crystal & space group & functional & remark & ΔE$_{mix}$ vs. F-43m GaAs and F-43m GaSb [meV atom⁻¹] \\
\hline
Ga$_{8}$Sb$_{7}$As & F-43m, #216 & HSE06 & doubtful: it includes the strain energy of another functional's geometry & 16.09 \\
Ga$_{8}$Sb$_{5}$As$_{3}$ & I-4m2, #119 & OFR2 & - & 32.82 \\